{"formula": "O5 Sr1 Ti1 V1", "sg": "C2/c", "xc": "r²SCAN+U", "formation energy [eV per atom]": -3.05}
{"formula": "Br1 Cl1 Tl2", "sg": "P4/mmm", "xc": "r²SCAN+rVV10", "formation energy [eV per atom]": -1.04}
{"formula": "Cr1 Mn2 Rh9", "sg": "P4/mmm", "xc": "r²SCAN", "formation energy [eV per atom]": -0.20}
{"formula": "MoFeIr2", "sg": "I4/mmm", "xc": "r²SCAN", "formation energy [eV per atom]": -0.23}
{"formula": "Cl8 In2 Pa1 Pb1", "sg": "P2/m", "xc": "r²SCAN+rVV10", "formation energy [eV per atom]": -1.59}
{"formula": "In1 La2 Ni2 Pd5", "sg": "P4/mbm", "xc": "r²SCAN", "formation energy [eV per atom]": -0.66}
{"formula": "Au1 Ba2 P1", "sg": "R-3m", "xc": "r²SCAN+rVV10", "formation energy [eV per atom]": -1.01}
{"formula": "Ca1 Cl1 Mn1 O2", "sg": "C2/m", "xc": "r²SCAN+U", "formation energy [eV per atom]": -2.53}
{"formula": "Ge2 Sn1 Zr5", "sg": "I4/mcm", "xc": "r²SCAN", "formation energy [eV per atom]": -0.77}
{"formula": "Ir4 La2 Si3 Sn1", "sg": "P-4m2", "xc": "r²SCAN", "formation energy [eV per atom]": -0.97}
{"formula": "Cr1 Si1 V6", "sg": "Amm2", "xc": "r²SCAN", "formation energy [eV per atom]": -0.20}
{"formula": "ScTiPd2", "sg": "Fm-3m", "xc": "r²SCAN", "formation energy [eV per atom]": -0.65}
{"formula": "Ca3 N6 Np1 Pu2", "sg": "C2/m", "xc": "r²SCAN", "formation energy [eV per atom]": -1.48}
{"formula": "B3 Mo1 Zr1", "sg": "Cmcm", "xc": "r²SCAN", "formation energy [eV per atom]": -0.78}
{"formula": "La1 O1 P1 Ru1", "sg": "P4/nmm", "xc": "r²SCAN", "formation energy [eV per atom]": -2.25}
{"formula": "Ag1 Cl6 Sr1 Y1", "sg": "P-31c", "xc": "r²SCAN+rVV10", "formation energy [eV per atom]": -2.29}
{"formula": "Cu2 Ge1 S4 Sr1", "sg": "Pmn2_1", "xc": "r²SCAN", "formation energy [eV per atom]": -0.89}
{"formula": "C18H20CuN2O4", "sg": "P-1", "xc": "r²SCAN+rVV10", "formation energy [eV per atom]": -0.17}
{"formula": "Sn2TeSe3", "sg": "Pmn21", "xc": "r²SCAN+rVV10", "formation energy [eV per atom]": -0.35}
{"formula": "C16H15N3O2", "sg": "Cc", "xc": "r²SCAN+rVV10", "formation energy [eV per atom]": -0.07}
{"formula": "Mg1 Mn5 O24 P6 Ti1", "sg": "P1", "xc": "r²SCAN+U", "formation energy [eV per atom]": -2.47}
{"formula": "Ba2 Ga1 In3 Zn4", "sg": "P-4m2", "xc": "r²SCAN", "formation energy [eV per atom]": -0.37}
{"formula": "Al1 Au2 Ca2", "sg": "C2/m", "xc": "r²SCAN", "formation energy [eV per atom]": -0.75}
{"formula": "CuZn3", "sg": "P63/mmc", "xc": "r²SCAN", "formation energy [eV per atom]": -0.09, "experiment": "CuZn3 (phase not stated): formation enthalpy = -0.0781 eV/atom (298 K)"}
{"formula": "Ta3WTe2S6", "sg": "Imm2", "xc": "r²SCAN+rVV10", "formation energy [eV per atom]": -0.90}
{"formula": "C15H11NO2", "sg": "P-1", "xc": "r²SCAN+rVV10", "formation energy [eV per atom]": -0.13}
{"formula": "Co1 P1 Ta1", "sg": "P2_1/m", "xc": "r²SCAN", "formation energy [eV per atom]": -0.76}
{"formula": "Sc2IrAl", "sg": "P4/mmm", "xc": "r²SCAN", "formation energy [eV per atom]": -0.80}
{"formula": "CsSF5", "sg": "P21/m", "xc": "r²SCAN", "formation energy [eV per atom]": -2.14}
{"formula": "C1 Hf1 Se1 Ti1", "sg": "R3m", "xc": "r²SCAN", "formation energy [eV per atom]": -1.21}
{"formula": "Al1 Ga3 Sc4", "sg": "Pmm2", "xc": "r²SCAN", "formation energy [eV per atom]": -0.61}
{"formula": "Sr2Mg4InSn3", "sg": "P-4m2", "xc": "r²SCAN", "formation energy [eV per atom]": -0.48}